| Compound | Space group | Method | Result |
|---|---|---|---|
| tetragonal AgCuHf | P4/nmm | r2SCAN | site moments (Hf) 0.15 μB |
| rhombohedral FeMgO12P3Ti | R3c | r²SCAN+U | elastic constant (C11) 252 GPa; elastic constant (C12) 115 GPa; elastic constant (C13) 81.1 GPa; elastic constant (C33) 198 GPa; elastic constant (C44) 57.4 GPa; elastic constant (C14) -0.9 GPa |